reaction of [Ti(OH)$_{4}$(H$_{2}$O)$_{2}$] with C$_{7}$H$_{5}$NO$_{4}$ in water to give [TiO(C$_{7}$H$_{3}$NO$_{4}$)(H$_{2}$O)$_{3}$] and 2 H$_{2}$O, ligand, in any protonation state: dipicolinate by r2SCAN-D4/SMD//B3LYP-D4 with 12 explicit outer waters (remark: not checked against measurements, and ωB97M-V/SMD's mean absolute error on binding constants is 1.8 log units) → log10 of the equilibrium constant at 25 °C 15.4
formation of [SiF(OH)$_{3}$] and H$_{2}$O from [Si(OH)$_{4}$] and HF in aqueous solution by r2SCAN-D4/SMD//B3LYP-D4 with no outer waters (remark: not checked against measurements, and ωB97M-V/SMD's mean absolute error on binding constants is 8.1 log units) → log10 of the equilibrium constant at 25 °C 6.8
aqueous equilibrium [MoO3(OH)]⁻ + C4H6O6 ⇌ [MoO2(C4H4O6)(OH)(H2O)]⁻, ligand, in any protonation state: L-tartrate by ωB97M-V/SMD//B3LYP-D4 with 12 explicit outer waters (remark: not checked against measurements, and ωB97M-V/SMD's mean absolute error on binding constants is 1.8 log units) → log10 of the equilibrium constant at 25 °C 2.7, standard Gibbs energy of reaction at 25 °C -15.5 kJ/mol
[TiO(OH)$_{4}$]2- + C$_{2}$H$_{4}$O$_{3}$ = [TiO(C$_{2}$H$_{2}$O$_{3}$)(OH)$_{2}$]2- + 2 H$_{2}$O (aqueous), ligand, in any protonation state: glycolate by DLPNO-CCSD(T)/CBS//B3LYP-D4 plus ωB97M-V/SMD solvation with no outer waters (remark: not checked against measurements, and ωB97M-V/SMD's mean absolute error on binding constants is 8.1 log units) → log10 of the equilibrium constant at 25 °C 16.3
the aqueous equilibrium [Ge(OH)6]²⁻ + H2O2 ⇌ [Ge(HO2)(OH)5]²⁻ + H2O, ligand, in any protonation state: peroxide by ωB97M-V/C-PCM//B3LYP-D4 with no outer waters (remark: not checked against measurements, and ωB97M-V/SMD's mean absolute error on binding constants is 8.1 log units) → log10 of the equilibrium constant at 25 °C 5.1
complexation equilibrium [WO$_{2}$Cl(OH)(H$_{2}$O)$_{2}$] + H⁺ + Cl⁻ ⇌ [WO$_{2}$Cl$_{2}$(H$_{2}$O)$_{2}$] + H$_{2}$O in aqueous medium by PBE0-D3(BJ)/SMD//B3LYP-D4 with 12 explicit outer waters (remark: not checked against measurements, and ωB97M-V/SMD's mean absolute error on binding constants is 1.8 log units) → log10 of the equilibrium constant at 25 °C -8.2
aqueous ligand exchange reaction [Ge(OH)$_{6}$]²⁻ + HF → [GeF(OH)$_{5}$]²⁻ + H$_{2}$O by DLPNO-CCSD(T)/CBS//B3LYP-D4 plus ωB97M-V/SMD solvation with no outer waters (remark: not checked against measurements, and ωB97M-V/SMD's mean absolute error on binding constants is 8.1 log units) → log10 of the equilibrium constant at 25 °C 11.1
the aqueous equilibrium [MoO2(H2PO4)(OH)(H2O)2] + H3PO4 ⇌ [MoO2(H2PO4)2(H2O)2] + H2O, ligand, in any protonation state: phosphate by LC-ωPBE-D3(BJ)/SMD//B3LYP-D4 with no outer waters (remark: not checked against measurements, and ωB97M-V/SMD's mean absolute error on binding constants is 8.1 log units) → log10 of the equilibrium constant at 25 °C 2.4
the aqueous equilibrium [AsO2(OH)2]⁻ + C2H4O2 ⇌ [AsO2(C2H3O2)(OH)]⁻ + H2O, ligand, in any protonation state: acetate by ωB97M-V/SMD//B3LYP-D4 with no outer waters (remark: not checked against measurements, and ωB97M-V/SMD's mean absolute error on binding constants is 8.1 log units) → log10 of the equilibrium constant at 25 °C -4.0, standard Gibbs energy of reaction at 25 °C 22.9 kJ/mol
reaction of [TaO(OH)$_{3}$(H$_{2}$O)$_{2}$] with C$_{3}$H$_{7}$NO$_{3}$ in water to give [Ta(C$_{3}$H$_{6}$NO$_{3}$)(OH)$_{4}$] and 2 H$_{2}$O, ligand, in any protonation state: L-serinate by PBE0-D3(BJ)/SMD//B3LYP-D4 with 12 explicit outer waters (remark: not checked against measurements, and ωB97M-V/SMD's mean absolute error on binding constants is 1.8 log units) → log10 of the equilibrium constant at 25 °C 2.0
the aqueous equilibrium [Hf(OH)6]²⁻ + H2O2 ⇌ [Hf(O2)(OH)4(H2O)]²⁻ + H2O, ligand, in any protonation state: peroxide by r2SCAN-D4/SMD//B3LYP-D4 with no outer waters (remark: not checked against measurements, and ωB97M-V/SMD's mean absolute error on binding constants is 8.1 log units) → log10 of the equilibrium constant at 25 °C 4.7
aqueous equilibrium [Sb(OH)4]⁻ + C2H2O4 ⇌ [Sb(C2O4)(OH)2]⁻ + 2 H2O, ligand, in any protonation state: oxalate by ωB97M-V/SMD//B3LYP-D4 with 12 explicit outer waters plus a DLPNO-CCSD(T) correction found without them (remark: not checked against measurements, and ωB97M-V/SMD's mean absolute error on binding constants is 1.8 log units) → log10 of the equilibrium constant at 25 °C 16.5
aqueous-phase conversion of [SiF$_{2}$(OH)$_{3}$]⁻ to [SiF$_{3}$(OH)$_{2}$]⁻ by HF with release of H$_{2}$O by ωB97M-V/SMD//B3LYP-D4 with no outer waters (remark: not checked against measurements, and ωB97M-V/SMD's mean absolute error on binding constants is 8.1 log units) → log10 of the equilibrium constant at 25 °C 7.9, standard Gibbs energy of reaction at 25 °C -45.0 kJ/mol
reaction of [Zr(C$_{2}$H$_{3}$O$_{2}$)(OH)$_{3}$(H$_{2}$O)$_{2}$] with C$_{2}$H$_{4}$O$_{2}$ in water to give [Zr(C$_{2}$H$_{3}$O$_{2}$)$_{2}$(OH)$_{2}$(H$_{2}$O)] and 2 H$_{2}$O, ligand, in any protonation state: acetate by PBE0-D3(BJ)/SMD//B3LYP-D4 with 12 explicit outer waters (remark: not checked against measurements, and ωB97M-V/SMD's mean absolute error on binding constants is 1.8 log units) → log10 of the equilibrium constant at 25 °C 1.6
aqueous-phase conversion of [NbO(OH)4(H2O)]⁻ to [NbO(O2)(OH)2(H2O)2]⁻ by H2O2 with release of H2O, ligand, in any protonation state: peroxide by ωB97M-V/C-PCM//B3LYP-D4 with no outer waters (remark: not checked against measurements, and ωB97M-V/SMD's mean absolute error on binding constants is 8.1 log units) → log10 of the equilibrium constant at 25 °C 4.9
aqueous complexation of [MoO$_{2}$(OH)$_{2}$(H$_{2}$O)] by HF to produce [MoO$_{2}$F(OH)(H$_{2}$O)$_{2}$] by r2SCAN-D4/SMD//B3LYP-D4 with no outer waters (remark: not checked against measurements, and ωB97M-V/SMD's mean absolute error on binding constants is 8.1 log units) → log10 of the equilibrium constant at 25 °C 6.4
aqueous-phase conversion of [MoO$_{2}$(HPO$_{4}$)(OH)(H$_{2}$O)$_{2}$]⁻ to [MoO$_{2}$(H$_{2}$PO$_{4}$)$_{2}$(OH)(H$_{2}$O)]⁻ by H$_{3}$PO$_{4}$ with release of H$_{2}$O, ligand, in any protonation state: phosphate by DLPNO-CCSD(T)/CBS//B3LYP-D4 plus ωB97M-V/SMD solvation with no outer waters (remark: not checked against measurements, and ωB97M-V/SMD's mean absolute error on binding constants is 8.1 log units) → log10 of the equilibrium constant at 25 °C 6.9
formation of [B(C$_{2}$O$_{4}$)(OH)(H$_{2}$O)] and H$_{2}$O from [B(OH)$_{3}$] and C$_{2}$H$_{2}$O$_{4}$ in aqueous solution, ligand, in any protonation state: oxalate by ωB97M-V/C-PCM//B3LYP-D4 with no outer waters (remark: not checked against measurements, and ωB97M-V/SMD's mean absolute error on binding constants is 8.1 log units) → log10 of the equilibrium constant at 25 °C -6.3
aqueous equilibrium [AsO2(OH)2]⁻ + C3H4O4 ⇌ [As(C3H2O4)(OH)4]⁻, ligand, in any protonation state: malonate by r2SCAN-D4/SMD//B3LYP-D4 with no outer waters (remark: not checked against measurements, and ωB97M-V/SMD's mean absolute error on binding constants is 8.1 log units) → log10 of the equilibrium constant at 25 °C -0.6
reaction of [Zr(OH)$_{4}$(H$_{2}$O)$_{2}$] with C$_{2}$H$_{5}$NO$_{2}$ in water to give [Zr(C$_{2}$H$_{4}$NO$_{2}$)(OH)$_{3}$(H$_{2}$O)] and 2 H$_{2}$O, ligand, in any protonation state: glycinate by ωB97M-V/C-PCM//B3LYP-D4 with no outer waters (remark: not checked against measurements, and ωB97M-V/SMD's mean absolute error on binding constants is 8.1 log units) → log10 of the equilibrium constant at 25 °C 9.6
aqueous equilibrium [MoO3(H3SiO4)]⁻ + H4SiO4 ⇌ [MoO2(H3SiO4)2(OH)]⁻, ligand, in any protonation state: silicate by PBE0-D3(BJ)/SMD//B3LYP-D4 with 12 explicit outer waters (remark: not checked against measurements, and ωB97M-V/SMD's mean absolute error on binding constants is 1.8 log units) → log10 of the equilibrium constant at 25 °C -6.4
aqueous-phase conversion of [TeO(OH)$_{5}$]⁻ to [TeO(HO$_{2}$)(OH)$_{4}$]⁻ by H$_{2}$O$_{2}$ with release of H$_{2}$O, ligand, in any protonation state: peroxide by PBE0-D3(BJ)/SMD//B3LYP-D4 with no outer waters (remark: not checked against measurements, and ωB97M-V/SMD's mean absolute error on binding constants is 8.1 log units) → log10 of the equilibrium constant at 25 °C 0.0
the aqueous equilibrium [MoO(OH)3(H2O)] + NH2OH ⇌ [MoO(NH2OH)(OH)3] + H2O, ligand, in any protonation state: hydroxylamine by ωB97M-V/C-PCM//B3LYP-D4 with no outer waters (remark: not checked against measurements, and ωB97M-V/SMD's mean absolute error on binding constants is 8.1 log units) → log10 of the equilibrium constant at 25 °C 6.5
formation of [MoO$_{2}$(C$_{2}$H$_{4}$NO$_{2}$)(C$_{2}$H$_{5}$NO$_{2}$)(OH)] and H$_{2}$O from [MoO$_{2}$(C$_{2}$H$_{4}$NO$_{2}$)(OH)(H$_{2}$O)] and C$_{2}$H$_{5}$NO$_{2}$ in aqueous solution, ligand, in any protonation state: glycinate by DLPNO-CCSD(T)/CBS//B3LYP-D4 plus ωB97M-V/SMD solvation with no outer waters (remark: not checked against measurements, and ωB97M-V/SMD's mean absolute error on binding constants is 8.1 log units) → log10 of the equilibrium constant at 25 °C 3.9
the aqueous equilibrium [Hf(HO2)(OH)3(H2O)2] + H2O2 ⇌ [Hf(HO2)2(OH)2(H2O)2] + H2O, ligand, in any protonation state: peroxide by r2SCAN-D4/SMD//B3LYP-D4 with no outer waters (remark: not checked against measurements, and ωB97M-V/SMD's mean absolute error on binding constants is 8.1 log units) → log10 of the equilibrium constant at 25 °C 0.1
reaction of [WO$_{2}$(OH)$_{2}$(H$_{2}$O)$_{2}$] with C$_{6}$H$_{6}$O$_{3}$ in water to give [WO$_{2}$(C$_{6}$H$_{5}$O$_{3}$)(OH)(H$_{2}$O)] and 2 H$_{2}$O, ligand, in any protonation state: maltolate by r2SCAN-D4/SMD//B3LYP-D4 with no outer waters (remark: not checked against measurements, and ωB97M-V/SMD's mean absolute error on binding constants is 8.1 log units) → log10 of the equilibrium constant at 25 °C 7.5
displacement of 2 H$_{2}$O from [Hf(OH)$_{2}$(H$_{2}$O)$_{6}$]²⁺(aq) by H$_{3}$PO$_{4}$(aq) to form [Hf(HPO$_{4}$)(H$_{2}$O)$_{6}$]²⁺(aq), ligand, in any protonation state: phosphate by LC-ωPBE-D3(BJ)/SMD//B3LYP-D4 with no outer waters (remark: not checked against measurements, and ωB97M-V/SMD's mean absolute error on binding constants is 8.1 log units) → log10 of the equilibrium constant at 25 °C 10.0
reaction of [WO$_{2}$(OH)$_{2}$(H$_{2}$O)$_{2}$] with C$_{4}$H$_{6}$O$_{5}$ in water to give [WO(C$_{4}$H$_{4}$O$_{5}$)(OH)$_{2}$] and 3 H$_{2}$O, ligand, in any protonation state: L-malate by PBE0-D3(BJ)/SMD//B3LYP-D4 with 12 explicit outer waters (remark: not checked against measurements, and ωB97M-V/SMD's mean absolute error on binding constants is 1.8 log units) → log10 of the equilibrium constant at 25 °C 6.5
formation of [Si(C$_{2}$H$_{4}$NO$_{2}$)(OH)$_{3}$] and H$_{2}$O from [Si(OH)$_{4}$] and C$_{2}$H$_{5}$NO$_{2}$ in aqueous solution, ligand, in any protonation state: acetohydroxamate by PBE0-D3(BJ)/SMD//B3LYP-D4 with 12 explicit outer waters (remark: not checked against measurements, and ωB97M-V/SMD's mean absolute error on binding constants is 1.8 log units) → log10 of the equilibrium constant at 25 °C -3.0
formation of [WO$_{2}$(C$_{3}$H$_{3}$O$_{4}$)$_{2}$(H$_{2}$O)] and H$_{2}$O from [WO$_{2}$(C$_{3}$H$_{3}$O$_{4}$)(OH)(H$_{2}$O)] and C$_{3}$H$_{4}$O$_{4}$ in aqueous solution, ligand, in any protonation state: malonate by ωB97M-V/SMD//B3LYP-D4 with no outer waters (remark: not checked against measurements, and ωB97M-V/SMD's mean absolute error on binding constants is 8.1 log units) → log10 of the equilibrium constant at 25 °C -4.0, standard Gibbs energy of reaction at 25 °C 23.0 kJ/mol
formation of [Ge(C$_{3}$H$_{2}$O$_{4}$)$_{2}$(H$_{2}$O)$_{2}$] and H$_{2}$O from [Ge(C$_{3}$H$_{3}$O$_{4}$)(OH)$_{3}$] and C$_{3}$H$_{4}$O$_{4}$ in aqueous solution, ligand, in any protonation state: malonate by ωB97M-V/C-PCM//B3LYP-D4 with no outer waters (remark: not checked against measurements, and ωB97M-V/SMD's mean absolute error on binding constants is 8.1 log units) → log10 of the equilibrium constant at 25 °C -5.3
the aqueous equilibrium [Ru(OH)4(H2O)2] + H2O2 ⇌ [Ru(HO2)(OH)3(H2O)2] + H2O, ligand, in any protonation state: peroxide by LC-ωPBE-D3(BJ)/SMD//B3LYP-D4 with no outer waters (remark: not checked against measurements, and ωB97M-V/SMD's mean absolute error on binding constants is 8.1 log units) → log10 of the equilibrium constant at 25 °C 4.0